Computed values

Formula & Symmetry & Case & Functional & Result \\
\hline
tetragonal La3Pd2Si2N3(100) slab & I4/mmm & 3.9 Å slab & DFT-r2SCAN & mean distance to the nearest neighbour 2.100 Å; distance between the film's outermost nuclei 2.795 Å; shortest distance between two atoms 1.776 Å \\
L12 Ni3Sn & - & - & WC & density of states within about 0.4 eV of the Fermi level 0.860 states/eV per atom \\
monoclinic intermetallic La2Zn5Sn & P2_1/m & - & r2SCAN+rVV10 & density of states within about 0.4 eV of the Fermi level 0.435 states/eV per atom \\
Ta2Nb5 & R-3m & (0001) surface, 19.9 Å film & r2SCAN+SOC & density of states within about 0.2 eV of the Fermi level 1.236 states/eV per atom \\
orthorhombic MgH2OCl2(001) slab & Pnma & 11.3 Å slab & PBEsol+D3(BJ) & electron affinity 2.9 eV \\
ZrTaW2C4 & P21/m & (100) surface, 11.9 Å film & r2SCAN+SOC & density of states within about 0.2 eV of the Fermi level 0.406 states/eV per atom \\
cubic intermetallic NbRuCo4 & F-43m & copper-for-cobalt substitution (Cu_Co), on 1 of 16 sublattice sites & DFT-PBEsol & density of states within about 0.4 eV of the Fermi level 1.319 states/eV per atom; spin polarisation near the Fermi level -36.44 %; net spin moment of the cell 21.56 μB; largest spin moment on one atom 1.385 μB \\
monoclinic intermetallic Ru2Zn11In & C2 & dopants far apart & optB88-vdW & density of states within about 0.4 eV of the Fermi level 0.381 states/eV per atom \\